tetragonal intermetallic CaIn5Al [P4/mmm] by r²SCAN -> colour CIELAB (L*) 88, colour CIELAB (a*) 3, colour CIELAB (b*) 2, colour CIELAB (C*) 4
rhombohedral intermetallic Mg2Pt3Ga [R-3m] by r²SCAN -> unscreened plasma energy of free electrons 4.20 eV, least unscreened plasma energy over polarisations 3.44 eV, lowest plasmon 14.35 eV, plasmonic quality −ε1/ε2 at 633 nm 0.21, sunlight absorbed by an opaque piece 39 %, daylight through a 10 nm film 22 %
triclinic C14H20CuN10O8 [P-1] by HSE -> computed least direct gap 4.20 eV
VW2Al8 [C2/m] by r²SCAN -> bulk modulus 142 GPa
monoclinic C6H11NO3 [P2_1] by r²SCAN+rVV10 -> hole mass (along b) 22 m_e, hole mass (at 6° from the normal to the bc plane) 25 m_e, hole mass (at 6° from c) 38 m_e
tetragonal intermetallic FeNiPdPt [I-4m2] by r²SCAN -> density 12.9 g/cm³
tetragonal barium silver chromium sulfide (BaAg2CrS4) [I-42m] by r²SCAN -> formation energy -0.95 eV/atom
orthorhombic lithium barium scandium selenide (LiBaScSe3) [Cmcm] by r²SCAN -> field gradient Vzz (Li) -0.024 ×10²¹ V/m², field gradient's asymmetry (Li) 0.01, quadrupole coupling size (Li) 0.024 MHz, highest NQR line (Li) 0.012 MHz, field gradient Vzz (Ba) 2.11 ×10²¹ V/m², field gradient's asymmetry (Ba) 0.32
Ti2NbIr [P42/mmc] by r²SCAN -> field gradient Vzz (Ti) 4.50 ×10²¹ V/m², field gradient's asymmetry (Ti) 0.01, quadrupole coupling size (Ti) 26.9 MHz, highest NQR line (Ti) 5.76 MHz, field gradient Vzz (Nb) 15.1 ×10²¹ V/m², field gradient's asymmetry (Nb) 0.00
tetragonal intermetallic CaPdAu5 [I-4m2] by r²SCAN -> plasma frequency 5.05 eV, rms Fermi velocity 8.12 ×10⁵ m/s, resistivity times mean free path 16.6 ×10⁻¹⁶ Ω m², lowest plasma frequency 3.98 eV, highest plasma frequency 5.50 eV, resistivity times mean free path along best axis 14.2 ×10⁻¹⁶ Ω m²
jarosite-type RbFe3(SeO4)2(OH)6 by r²SCAN+U -> electron density of states mass 11 m_e, effective density of conduction states at 300 K 9e+20 per cm³, distance to the next conduction band of its spin 0.00 eV, distance to the conduction bottom of the other spin 0.14 eV, hole mass 1.5 m_e, hole density of states mass 1.7 m_e
orthorhombic calcium aluminum nitride (Ca3Al2N4) [Pnna] by r²SCAN -> electron effective mass 0.45 m_e